* β-Si3N4(10-10) termination carrying 4.5 NH2 + 4.5 NH per nm², surface Si atom (bonded to 4 N; 1.7 Å below the surface's top heavy atom; one of 6 alike): PBEsol ΔSCF on r2SCAN+rVV10 geometries (remark: its lab check passed, but had no case like this) Si 2p3/2 CEBE (vs. vacuum, calibrated to one measured line) 105.56 eV, Si 2p3/2 relative binding energy (substrate line set to zero) 0.11 eV